Computed values

Mo2SeTe3 (P3m1), +1.2% biaxial strain in the (0001) plane
functional: GW (G₀W₀@PBEsol)
computed smallest direct gap: 1.021 eV

RbCaInP2 (P-4m2), -1.2% biaxial strain in the (001) plane
functional: r2SCAN+D3(BJ)
computed smallest direct gap: 1.372 eV